Formula	System	Theory	Remark	Dissociation energy at 0 K [eV]
unimolecular gas-phase decomposition of CoCl(NH2) to CoCl + NH2	-	PBE0-D3(BJ)//ωB97X-D3(BJ)	not checked against measurements	3.38
gas-phase dissociation TiF4(OMe2) → TiF3(OMe2) + F	-	PBE0-D3(BJ)//ωB97X-D3(BJ)	not checked against measurements	5.32
the gas-phase dissociation AsMe2(NHMe) → AsMe(NHMe) + CH3	-	CCSD(T)//ωB97X-D3(BJ)	not checked against measurements	2.62
the gas-phase dissociation TaF5(SMe2) → TaF4(SMe2) + F	-	ωB97M-V//ωB97X-D3(BJ)	not checked against measurements	6.18
the gas-phase dissociation GaMe2(iBu) → GaMe(iBu) + CH3	-	B2GP-PLYP-D3(BJ)//ωB97X-D3(BJ)	not checked against measurements	3.17
dissociation of gaseous Si2H6 into two SiH3 fragments	-	r²SCAN-D4//ωB97X-D3(BJ)	not checked against measurements	3.01
gas-phase dissociation GaMeI → GaI + CH3	-	CCSD(T)//ωB97X-D3(BJ)	not checked against measurements	0.90
gas-phase dissociation Hf(OEt) → Hf + OEt	-	r²SCAN-D4//ωB97X-D3(BJ)	not checked against measurements; an atom's spin-orbit lowering may be too small; a structure keeps a stray imaginary mode	5.10
dissociation of BaF2 into BaF and F in the gas phase	-	ωB97M-V//ωB97X-D3(BJ)	not checked against measurements	6.11
gas-phase dissociation Hf(NMe2)2(OH) → Hf(NMe2)2 + OH	-	r²SCAN-D4//ωB97X-D3(BJ)	not checked against measurements	5.72
dissociation of WCl2Br3 into WClBr3 and Cl in the gas phase	-	B2GP-PLYP-D3(BJ)//ωB97X-D3(BJ)	not checked against measurements	2.83
gas-phase dissociation tmeda → (CH3)2NCH2CH2 + NMe2	parent molecule: tetramethylethylenediamine	PBE0-D3(BJ)//ωB97X-D3(BJ)	not checked against measurements	3.10
dissociation of AsO2 into AsO and O in the gas phase	-	r²SCAN-D4//ωB97X-D3(BJ)	not checked against measurements	3.92
gas-phase dissociation CH2=CMeCOOMe → CH3OC(O)CCH2 + CH3	parent molecule: methyl methacrylate	PBE0-D3(BJ)//ωB97X-D3(BJ)	not checked against measurements	4.23
unimolecular gas-phase decomposition of Ir(O2CH)2 to Ir(O2CH) + O2CH	-	PBE0-D3(BJ)//ωB97X-D3(BJ)	not checked against measurements; a ground state's spin is unsure	4.93
dissociation of MoO2F2 into MoOF2 and O in the gas phase	-	B2GP-PLYP-D3(BJ)//ωB97X-D3(BJ)	not checked against measurements	6.62
gas-phase dissociation Ti(NEtMe)3 → Ti(NEtMe)2 + NEtMe	-	r²SCAN-D4//ωB97X-D3(BJ)	not checked against measurements	3.33
unimolecular gas-phase decomposition of W(OH)3 to W(OH)2 + OH	-	CCSD(T)//ωB97X-D3(BJ)	not checked against measurements; a ground state's spin is unsure	4.20
gas-phase dissociation AlMe3(OMe2) → AlMe2(OMe2) + CH3	-	r²SCAN-D4//ωB97X-D3(BJ)	not checked against measurements	3.39
gas-phase dissociation WCp(CO)(NO) → WCp(NO) + CO	-	r²SCAN-D4//ωB97X-D3(BJ)	not checked against measurements; the double hybrid and the other functionals disagree; a ground state's spin is unsure	2.69
gas-phase dissociation SrMe2 → SrMe + CH3	-	CCSD(T)//ωB97X-D3(BJ)	not checked against measurements	1.96
gas-phase dissociation HfI(NMe2) → HfI + NMe2	-	ωB97M-V//ωB97X-D3(BJ)	not checked against measurements	4.11
dissociation of GeH3F into GeH3 and F in the gas phase	-	B2GP-PLYP-D3(BJ)//ωB97X-D3(BJ)	not checked against measurements	5.36
unimolecular gas-phase decomposition of SiF3(O2CH) to SiF3 + O2CH	-	ωB97M-V//ωB97X-D3(BJ)	not checked against measurements	5.51